gas-phase dissociation ZrCp(NMe2) → ZrCp + NMe2 by PBE0-D3(BJ)//ωB97X-D3(BJ) (remark: not checked against measurements; a ground state's spin is unsure) → bond dissociation energy at 0 K 3.64 eV